Formula & Space group & expt. & Functional & Result \\
\hline
RuXeF$_7$ & P2$_1$/c, monoclinic & density = 3.78 g/cm³ (monoclinic) & r2SCAN+rVV10 & density 4.14 g/cm³; energy above competing phases 6 meV/atom; cohesive energy 2.97 eV/atom \\
FeCoAl$_2$ & P4/mmm, tetragonal & - & r2SCAN & density 5.88 g/cm³; energy above competing phases 15 meV/atom; cohesive energy 4.52 eV/atom; states at Fermi level 0.26 per eV per atom \\